[r2SCAN + a Boltzmann size-effect model] CaNi2Si2 in I4/mmm, (111) top surface, current along [1-10], single crystal with fully diffuse surfaces (remark: not checked against measurements; its bulk resistivity comes from a calculation that missed its lab check): square-wire resistivity at 295 K and 5 nm linewidth = 27.4 μΩ·cm, square-wire resistivity at 295 K and 10 nm linewidth = 20.7 μΩ·cm, square-wire resistivity at 295 K and 20 nm linewidth = 17.1 μΩ·cm
[r2SCAN + a Boltzmann size-effect model] SrCu2Ga in R-3m, J ⟂ [-12-10] within the (10-10) surface plane, single crystal, Fuchs-Sondheimer-type diffuse surfaces with p = 0 (remark: not checked against measurements; its bulk resistivity comes from a calculation that missed its lab check): square-wire resistivity at 295 K and 5 nm linewidth = 230 μΩ·cm, square-wire resistivity at 295 K and 10 nm linewidth = 159 μΩ·cm, square-wire resistivity at 295 K and 20 nm linewidth = 119 μΩ·cm
[r2SCAN + a Boltzmann size-effect model] β1-Cu3Al, J ∥ [110] on (001), single crystal, Fuchs-Sondheimer-type diffuse surfaces with p = 0 (remark: not checked against measurements; its bulk resistivity comes from a calculation that missed its lab check; the phonons aren't converged; the lattice has imaginary phonons at 295 K in one or more functionals): square-wire resistivity at 295 K and 5 nm linewidth = 20.2 μΩ·cm, square-wire resistivity at 295 K and 10 nm linewidth = 12.0 μΩ·cm, square-wire resistivity at 295 K and 20 nm linewidth = 7.93 μΩ·cm
[r2SCAN+SOC + a Boltzmann size-effect model] half-Heusler MgNiSb in F-43m, averaged over orientations, single crystal with fully diffuse surfaces (remark: not checked against measurements; its bulk resistivity comes from a calculation that missed its lab check): square-wire resistivity at 295 K and 5 nm linewidth = 30.2 μΩ·cm, square-wire resistivity at 295 K and 10 nm linewidth = 19.5 μΩ·cm, square-wire resistivity at 295 K and 20 nm linewidth = 14.1 μΩ·cm, square-wire resistivity at 295 K and 50 nm linewidth = 10.8 μΩ·cm
[RPBE + a Boltzmann size-effect model] Li2PdIn in F-43m, averaged over orientations, single crystal with fully diffuse surfaces (remark: not checked against measurements; its bulk resistivity comes from a calculation that missed its lab check): square-wire resistivity at 295 K and 5 nm linewidth = 27.9 μΩ·cm, square-wire resistivity at 295 K and 10 nm linewidth = 18.6 μΩ·cm, square-wire resistivity at 295 K and 20 nm linewidth = 13.9 μΩ·cm, square-wire resistivity at 295 K and 50 nm linewidth = 11.2 μΩ·cm
[r2SCAN + a Boltzmann size-effect model] L12 MgAg3 in Pm-3m, (111) top surface, current along [10-1], single crystal with fully diffuse surfaces (remark: not checked against measurements; its bulk resistivity comes from a calculation that missed its lab check): square-wire resistivity at 295 K and 5 nm linewidth = 17.2 μΩ·cm, square-wire resistivity at 295 K and 10 nm linewidth = 10.4 μΩ·cm, square-wire resistivity at 295 K and 20 nm linewidth = 6.79 μΩ·cm
[r2SCAN + a Boltzmann size-effect model] Ta2Be in I4/mcm, J ⟂ [11-1] within the (101) surface plane, single crystal, Fuchs-Sondheimer-type diffuse surfaces with p = 0 (remark: not checked against measurements; its bulk resistivity comes from a calculation that missed its lab check): square-wire resistivity at 295 K and 5 nm linewidth = 62.2 μΩ·cm, square-wire resistivity at 295 K and 10 nm linewidth = 47.5 μΩ·cm, square-wire resistivity at 295 K and 20 nm linewidth = 40.5 μΩ·cm
[r2SCAN + a Boltzmann size-effect model] D022-TiGa3, J ∥ [100] on (001), single crystal, Fuchs-Sondheimer-type diffuse surfaces with p = 0 (remark: not checked against measurements; its bulk resistivity comes from a calculation that missed its lab check): square-wire resistivity at 295 K and 5 nm linewidth = 45.0 μΩ·cm, square-wire resistivity at 295 K and 10 nm linewidth = 27.8 μΩ·cm, square-wire resistivity at 295 K and 20 nm linewidth = 19.2 μΩ·cm
[RPBE + a Boltzmann size-effect model] rock-salt YS in Fm-3m, no grain boundaries, completely diffuse surface scattering, orientation average (remark: not checked against measurements; its bulk resistivity comes from a calculation that missed its lab check): square-wire resistivity at 295 K and 5 nm linewidth = 49.6 μΩ·cm, square-wire resistivity at 295 K and 10 nm linewidth = 39.2 μΩ·cm, square-wire resistivity at 295 K and 20 nm linewidth = 34.4 μΩ·cm, square-wire resistivity at 295 K and 50 nm linewidth = 31.8 μΩ·cm
[r2SCAN + a Boltzmann size-effect model] SrAg2Ge2 in I4/mmm, (100) top surface, current in that plane and perpendicular to [010], single crystal with fully diffuse surfaces (remark: not checked against measurements; its bulk resistivity comes from a calculation that missed its lab check): square-wire resistivity at 295 K and 5 nm linewidth = 32.0 μΩ·cm, square-wire resistivity at 295 K and 10 nm linewidth = 20.5 μΩ·cm, square-wire resistivity at 295 K and 20 nm linewidth = 14.7 μΩ·cm
[r2SCAN + a Boltzmann size-effect model] B2 RhZn, J ∥ [100] on (001), single crystal, Fuchs-Sondheimer-type diffuse surfaces with p = 0 (remark: not checked against measurements; its bulk resistivity comes from a calculation that missed its lab check): square-wire resistivity at 295 K and 5 nm linewidth = 21.0 μΩ·cm, square-wire resistivity at 295 K and 10 nm linewidth = 12.9 μΩ·cm, square-wire resistivity at 295 K and 20 nm linewidth = 8.70 μΩ·cm
[r2SCAN + a Boltzmann size-effect model] LuRu in Pm-3m, no grain boundaries, completely diffuse surface scattering, orientation average (remark: not checked against measurements; its bulk resistivity comes from a calculation that missed its lab check): square-wire resistivity at 295 K and 5 nm linewidth = 22.1 μΩ·cm, square-wire resistivity at 295 K and 10 nm linewidth = 14.5 μΩ·cm, square-wire resistivity at 295 K and 20 nm linewidth = 10.6 μΩ·cm, square-wire resistivity at 295 K and 50 nm linewidth = 8.30 μΩ·cm
[r2SCAN + a Boltzmann size-effect model] Ni3Sn in Pmmn, (110) top surface, in-plane current perpendicular to [001], single crystal, fully diffuse surfaces, setting with a < b (remark: not checked against measurements; its bulk resistivity comes from a calculation that missed its lab check): square-wire resistivity at 295 K and 5 nm linewidth = 31.6 μΩ·cm, square-wire resistivity at 295 K and 10 nm linewidth = 19.9 μΩ·cm, square-wire resistivity at 295 K and 20 nm linewidth = 13.9 μΩ·cm
[r2SCAN + a Boltzmann size-effect model] half-Heusler MgCuSn, J ∥ [1-10] on (110), single crystal, Fuchs-Sondheimer-type diffuse surfaces with p = 0 (remark: not checked against measurements; its bulk resistivity comes from a calculation that missed its lab check): square-wire resistivity at 295 K and 5 nm linewidth = 28.3 μΩ·cm, square-wire resistivity at 295 K and 10 nm linewidth = 16.8 μΩ·cm, square-wire resistivity at 295 K and 20 nm linewidth = 11.1 μΩ·cm
[RPBE + a Boltzmann size-effect model] YIr2Si2 in I4/mmm, averaged over orientations, single crystal with fully diffuse surfaces (remark: not checked against measurements; its bulk resistivity comes from a calculation that missed its lab check): square-wire resistivity at 295 K and 5 nm linewidth = 60.8 μΩ·cm, square-wire resistivity at 295 K and 10 nm linewidth = 41.5 μΩ·cm, square-wire resistivity at 295 K and 20 nm linewidth = 31.6 μΩ·cm, square-wire resistivity at 295 K and 50 nm linewidth = 25.7 μΩ·cm
[r2SCAN + a Boltzmann size-effect model] L12 VIr3, J ⟂ [10-1] within the (111) surface plane, single crystal, Fuchs-Sondheimer-type diffuse surfaces with p = 0 (remark: not checked against measurements; its bulk resistivity comes from a calculation that missed its lab check): square-wire resistivity at 295 K and 5 nm linewidth = 31.5 μΩ·cm, square-wire resistivity at 295 K and 10 nm linewidth = 21.3 μΩ·cm, square-wire resistivity at 295 K and 20 nm linewidth = 16.0 μΩ·cm
[r2SCAN + a Boltzmann size-effect model] YAu2 in I4/mmm, (001) top surface, current in that plane and perpendicular to [100], single crystal with fully diffuse surfaces (remark: not checked against measurements; its bulk resistivity comes from a calculation that missed its lab check): square-wire resistivity at 295 K and 5 nm linewidth = 40.7 μΩ·cm, square-wire resistivity at 295 K and 10 nm linewidth = 26.5 μΩ·cm, square-wire resistivity at 295 K and 20 nm linewidth = 19.2 μΩ·cm
[r2SCAN+SOC + a Boltzmann size-effect model] FeSi-type PdAl, no grain boundaries, completely diffuse surface scattering, orientation average (remark: not checked against measurements; its bulk resistivity comes from a calculation that missed its lab check; leaves out conduction by topological surface states): square-wire resistivity at 295 K and 5 nm linewidth = 50.2 μΩ·cm, square-wire resistivity at 295 K and 10 nm linewidth = 31.8 μΩ·cm, square-wire resistivity at 295 K and 20 nm linewidth = 22.4 μΩ·cm, square-wire resistivity at 295 K and 50 nm linewidth = 16.8 μΩ·cm
[r2SCAN + a Boltzmann size-effect model] Cu2Sb in P4/nmm, (100) top surface, current in that plane and perpendicular to [010], single crystal with fully diffuse surfaces (remark: not checked against measurements; its bulk resistivity comes from a calculation that missed its lab check): square-wire resistivity at 295 K and 5 nm linewidth = 46.7 μΩ·cm, square-wire resistivity at 295 K and 10 nm linewidth = 28.3 μΩ·cm, square-wire resistivity at 295 K and 20 nm linewidth = 19.2 μΩ·cm
[r2SCAN + a Boltzmann size-effect model] CaPt5 in P6/mmm, J ⟂ [11-20] within the (0001) surface plane, single crystal, Fuchs-Sondheimer-type diffuse surfaces with p = 0 (remark: not checked against measurements; its bulk resistivity comes from a calculation that missed its lab check): square-wire resistivity at 295 K and 5 nm linewidth = 46.5 μΩ·cm, square-wire resistivity at 295 K and 10 nm linewidth = 33.2 μΩ·cm, square-wire resistivity at 295 K and 20 nm linewidth = 26.6 μΩ·cm
[r2SCAN + a Boltzmann size-effect model] C49 ZrSi2, J ∥ [10-1] on (101), single crystal, Fuchs-Sondheimer-type diffuse surfaces with p = 0 (remark: not checked against measurements; its bulk resistivity comes from a calculation that missed its lab check): square-wire resistivity at 295 K and 5 nm linewidth = 39.8 μΩ·cm, square-wire resistivity at 295 K and 10 nm linewidth = 26.6 μΩ·cm, square-wire resistivity at 295 K and 20 nm linewidth = 19.8 μΩ·cm
[r2SCAN + a Boltzmann size-effect model] Pd2B in Pnnm, J ⟂ [100] within the (011) surface plane, single crystal, Fuchs-Sondheimer-type diffuse surfaces with p = 0 (remark: not checked against measurements; its bulk resistivity comes from a calculation that missed its lab check): square-wire resistivity at 295 K and 5 nm linewidth = 31.5 μΩ·cm, square-wire resistivity at 295 K and 10 nm linewidth = 22.1 μΩ·cm, square-wire resistivity at 295 K and 20 nm linewidth = 17.0 μΩ·cm
[r2SCAN + a Boltzmann size-effect model] V2B3 in Cmcm, J ∥ [100] on (011), single crystal, Fuchs-Sondheimer-type diffuse surfaces with p = 0 (remark: not checked against measurements; its bulk resistivity comes from a calculation that missed its lab check): square-wire resistivity at 295 K and 5 nm linewidth = 35.9 μΩ·cm, square-wire resistivity at 295 K and 10 nm linewidth = 24.1 μΩ·cm, square-wire resistivity at 295 K and 20 nm linewidth = 18.1 μΩ·cm
[r2SCAN + a Boltzmann size-effect model] Cu3Au-type ZrIr3, J ∥ [10-1] on (111), single crystal, Fuchs-Sondheimer-type diffuse surfaces with p = 0 (remark: not checked against measurements; its bulk resistivity comes from a calculation that missed its lab check): square-wire resistivity at 295 K and 5 nm linewidth = 26.4 μΩ·cm, square-wire resistivity at 295 K and 10 nm linewidth = 17.9 μΩ·cm, square-wire resistivity at 295 K and 20 nm linewidth = 13.5 μΩ·cm
[RPBE + a Boltzmann size-effect model] W5Si3 in I4/mcm, averaged over orientations, single crystal with fully diffuse surfaces (remark: not checked against measurements; its bulk resistivity comes from a calculation that missed its lab check): square-wire resistivity at 295 K and 5 nm linewidth = 87.2 μΩ·cm, square-wire resistivity at 295 K and 10 nm linewidth = 71.1 μΩ·cm, square-wire resistivity at 295 K and 20 nm linewidth = 63.4 μΩ·cm, square-wire resistivity at 295 K and 50 nm linewidth = 59.1 μΩ·cm
[r2SCAN + a Boltzmann size-effect model] D022 NbPd3, J ∥ [100] on (001), single crystal, Fuchs-Sondheimer-type diffuse surfaces with p = 0 (remark: not checked against measurements; its bulk resistivity comes from a calculation that missed its lab check): square-wire resistivity at 295 K and 5 nm linewidth = 29.8 μΩ·cm, square-wire resistivity at 295 K and 10 nm linewidth = 21.0 μΩ·cm, square-wire resistivity at 295 K and 20 nm linewidth = 16.2 μΩ·cm
[r2SCAN + a Boltzmann size-effect model] B33 ZrAl, J ⟂ [10-1] within the (111) surface plane, single crystal, Fuchs-Sondheimer-type diffuse surfaces with p = 0 (remark: not checked against measurements; its bulk resistivity comes from a calculation that missed its lab check): square-wire resistivity at 295 K and 5 nm linewidth = 98.0 μΩ·cm, square-wire resistivity at 295 K and 10 nm linewidth = 72.2 μΩ·cm, square-wire resistivity at 295 K and 20 nm linewidth = 59.8 μΩ·cm
[r2SCAN + a Boltzmann size-effect model] HfCo2Si2 in I4/mmm, J ∥ [010] on (101), single crystal, Fuchs-Sondheimer-type diffuse surfaces with p = 0 (remark: not checked against measurements; its bulk resistivity comes from a calculation that missed its lab check): square-wire resistivity at 295 K and 5 nm linewidth = 54.7 μΩ·cm, square-wire resistivity at 295 K and 10 nm linewidth = 36.8 μΩ·cm, square-wire resistivity at 295 K and 20 nm linewidth = 27.2 μΩ·cm
[r2SCAN + a Boltzmann size-effect model] Ni2B in I4/mcm, (001) top surface, current along [100], single crystal with fully diffuse surfaces (remark: not checked against measurements; its bulk resistivity comes from a calculation that missed its lab check): square-wire resistivity at 295 K and 5 nm linewidth = 21.0 μΩ·cm, square-wire resistivity at 295 K and 10 nm linewidth = 15.5 μΩ·cm, square-wire resistivity at 295 K and 20 nm linewidth = 12.6 μΩ·cm
[RPBE + a Boltzmann size-effect model] half-Heusler MgAuSn, no grain boundaries, completely diffuse surface scattering, orientation average (remark: not checked against measurements; its bulk resistivity comes from a calculation that missed its lab check): square-wire resistivity at 295 K and 5 nm linewidth = 34.5 μΩ·cm, square-wire resistivity at 295 K and 10 nm linewidth = 21.8 μΩ·cm, square-wire resistivity at 295 K and 20 nm linewidth = 15.4 μΩ·cm, square-wire resistivity at 295 K and 50 nm linewidth = 11.6 μΩ·cm
[r2SCAN+SOC + a Boltzmann size-effect model] D022 Al3Ta, D0_22 structure, orientation-averaged, single crystal, diffuse surface scattering (p = 0) (remark: not checked against measurements; its bulk resistivity comes from a calculation that missed its lab check): square-wire resistivity at 295 K and 5 nm linewidth = 197 μΩ·cm, square-wire resistivity at 295 K and 10 nm linewidth = 119 μΩ·cm, square-wire resistivity at 295 K and 20 nm linewidth = 78.0 μΩ·cm, square-wire resistivity at 295 K and 50 nm linewidth = 51.5 μΩ·cm
[PBEsol + a Boltzmann size-effect model] B19 MoRh in Pmma, (111) top surface, current along [1-10], single crystal with fully diffuse surfaces (remark: not checked against measurements; its bulk resistivity comes from a calculation that missed its lab check; the lattice has imaginary phonons at 295 K in one or more functionals): square-wire resistivity at 295 K and 5 nm linewidth = 23.8 μΩ·cm, square-wire resistivity at 295 K and 10 nm linewidth = 17.3 μΩ·cm, square-wire resistivity at 295 K and 20 nm linewidth = 14.0 μΩ·cm